DFT results

Calculations on Zn substituting for Cd (site 2 of 2) in MgCd2Hg2Te5 (Cm) (1 in 6) with hybrid DFT (HSE06) yield a theoretical largest spacing between adjacent energy levels near the Fermi level of 0.857 eV and a theoretical energy separation between the highest filled and lowest empty states of 0.857 eV.
Calculations on IrRh3(100) surface (#139) (9.5 Å film) with rev-vdW-DF2 (remark: doubtful) yield a density of states within about 0.2 eV of the Fermi energy of 1.406 states/eV per atom.
Calculations on RaO(110) surface (#225) (16.0 Å film) with DFT (PBEsol) yield a conduction band minimum below the vacuum level of 1.24 eV.
With PBE0, we obtain for Sc substituting for Ca in CaB2S4 (Cccm) (1 in 6) a theoretical largest spacing between adjacent energy levels near the Fermi level of 1.985 eV, a theoretical energy separation between the highest filled and lowest empty states of 1.878 eV, a net μ_spin per cell of 1 μB and a maximum spin magnetic moment on a single atom of 0.658 μB.
With rSCAN, we obtain for W2NbGe2Si4 (#42) an average volume per atom of 14.3 A^3/atom.
Calculations on HfNi2Te3 (#12) with MACE-MPA-0 (machine-learned potential) yield an average volume per atom of 23.3 A^3/atom.
With HSE06+D3, we obtain for a sheet of Bi3Sb3S2Te7 (P1) (2 layers) (remark: doubtful) a conduction band minimum below the vacuum level of 4.11 eV.
With DFT (r2SCAN), we obtain for In on the Zn site (In_Zn) in SrZn2 (#191) (1 in 24) a density of states within about 0.4 eV of the Fermi energy of 0.660 states/eV per atom.
Calculations on Pd3Te2Se2 (#8) with DFT (r2SCAN) yield a mass per unit volume of 8.034 g/cm^3, an average nearest-neighbor distance ⟨d_NN⟩ of 2.631 Å, a unit cell dimension a of 12.96 Å, a b of 4.020 Å, a lattice parameter c of 6.722 Å and a β angle of the conventional unit cell of 120.2 deg.
With HSE12s, we obtain for FeIr2(100) surface (#12) (14.0 Å film) (remark: not the ground state) a density of states within about 0.2 eV of the Fermi energy of 0.498 states/eV per atom, a spin polarization ratio near the Fermi energy of -13.86 % and a maximum spin magnetic moment on a single atom of 3.725 μB.
Calculations on BaLaAgS3(010) surface (#11) (4.2 Å film) with HISS+SOC yield a theoretical VBM–CBM gap of 3.49 eV.
With DFT (r2SCAN), we obtain for ZrTi3Zn8 (P3m1) a unit cell dimension a of 5.074 Å and a lattice parameter c of 8.200 Å.